Computed values

We ran r2SCAN on GaRu₅Si₂Zr₂ (P4/mbm) and found that its ε″ (interband, 3 eV) is 22 and its ε″ (interband, 5 eV) is 11.

We ran r2SCAN on Au₂Ba₄In (Cmmm) and found that its theoretical band gap with SOC is 0.00 eV.

When Ir₂La₂TiZr (Ibam) is calculated with r2SCAN, the worst-axis resistivity scaling figure of merit ρ_0 × λ is 17.4 ×10⁻¹⁶ Ω m².

When C₂Ca₆CoN₇ (P2₁2₁2) is calculated with r2SCAN, the K/G is 2.04, the longitudinal sound velocity is 5.86 km s⁻¹, the transverse acoustic velocity is 3.19 km s⁻¹, the Debye sound velocity v_D is 3.56 km s⁻¹, the θ_D is 433 K and the minimum lattice thermal conductivity is 1.1 W/(m K).

When AgBaSr₃ (Pm-3m) is calculated with r2SCAN, the ⟨ε_2^inter⟩ (800–2500 nm) is 24.

When B₄Ba₂Ir₅ (Fmmm) is calculated with r2SCAN, the Ba 5d projected DOS at the Fermi level (states/eV per Ba atom) is 0.20, the Ir 5d projected DOS at the Fermi level (states/eV per Ir atom) is 0.35 and the B 2p projected DOS at the Fermi level (states/eV per B atom) is 0.33.

When Sr2Cu2TeO6Br2 (P21/c) is calculated with r2SCAN, the elastic tensor component C46 is -2.2 GPa.

We ran r2SCAN on ordered MgIn₀.₅Ga₄.₅ (P4/mmm) and found that its spectral width of the hyperbolic regime is 0.00 eV and its ⟨ε_2^inter⟩ (800–2500 nm) is 115.

We ran r2SCAN on ordered Hf₀.₅Ti₀.₅Si (Pmn2₁) and found that its Drude plasma frequency is 2.51 eV, its rms Fermi velocity ⟨v_F²⟩^(1/2) is 4.16 ×10⁵ m/s, its ρ_0λ product is 33.4 ×10⁻¹⁶ Ω m², its smallest intraband plasma frequency is 2.49 eV, its max. plasma freq. is 2.55 eV and its ρλ along the most favorable axis is 31.3 ×10⁻¹⁶ Ω m².

When ordered Cs₀.₅Rb₀.₅Cl₃ (P2/m) is calculated with HSE06, the theoretical E_g is 3.73 eV.

We ran r2SCAN on CaCuSTe₂Y (Cmcm) and found that its yttrium 4d occupation number per atom is 2.0, its copper 3d occupation number per atom is 9.8, its Cu 3d-band center vs. VBM (occupied states) is -2.29 eV, its tellurium 5s occupation number per atom is 1.8, its Te 5s-band center vs. VBM (occupied states) is -11.00 eV and its tellurium 5p occupation number per atom is 4.9.

When AgF₆Zr (P-1) is calculated with r2SCAN, the elastic tensor component C24 is -8.5 GPa, the elastic tensor component C25 is 7.3 GPa, the elastic tensor component C26 is -1.3 GPa, the elastic tensor component C34 is 8.2 GPa, the elastic tensor component C35 is -3.2 GPa and the elastic tensor component C36 is -2.6 GPa.